Calculated properties

| Compound | Symmetry | Functional | Remark | Magnetic moment [μB per atom] |
|---|---|---|---|---|
| tetragonal CaGaAlS4 | I-4 | DFT (r2SCAN) | - | 0.00 |
| orthorhombic SnS | Pnma | r²SCAN+rVV10 | - | 0.00 |
| tetragonal Ti4NbN5 | I4/m | DFT (r2SCAN) | - | 0.00 |
| orthorhombic Ge3As2S3 | Pmn2_1 | r²SCAN+rVV10 | - | 0.00 |
| PbZrS2 | P63/mmc | DFT-PBEsol | - | 0.00 |
| rhombohedral Sr2H2(BH4)I | R3m | DFT (r2SCAN) | - | 0.00 |
| trigonal Li5Cu2Ge2 | P-3m1 | DFT-PBE | - | 0.00 |
| orthorhombic AlSnO(BO3) | Pnma | r²SCAN+rVV10 | - | 0.00 |
| trigonal MoPoO4(SO4) | P3m1 | r²SCAN+D4 | - | 0.00 |
| triclinic MgCd(SeCN)4 | P-1 | DFT (r2SCAN) | - | 0.00 |
| rhombohedral BaHgO2 | R-3m | DFT (r2SCAN) | - | 0.00 |
| NdIrPt2Be2 | P6/mmm | r²SCAN+rVV10 | 4f moments left out | 0.00 |
| tetragonal AgCdVO4 | I-4 | DFT (r2SCAN) | - | 0.00 |
| AgYTe2 | P-421m | DFT-PBE | - | 0.00 |
| cubic MgNi2Si | Fm-3m | DFT (r2SCAN) | - | 0.00 |
| orthorhombic Al3PS3 | Pmm2 | optB86b-vdW | - | 0.00 |
| hexagonal TiNbTlC | P-6m2 | DFT-PBEsol | - | 0.00 |
| V14OsSb | R-3m | DFT (r2SCAN) | - | 0.00 |
| cubic NiBeSi | F-43m | DFT (r2SCAN) | - | 0.00 |
| tetragonal NbMoN | P4/nmm | DFT (r2SCAN) | - | 0.00 |
| hexagonal RbBaAs | P6_3/mmc | HSE06+D3 | - | 0.00 |
| cubic Li3Au | Fm-3m | r²SCAN+rVV10 | - | 0.00 |
| tetragonal LaYO2I2 | P4mm | r²SCAN+D4 | - | 0.00 |
| monoclinic LuCO3(OH) | C2/m | r²SCAN+D4 | - | 0.00 |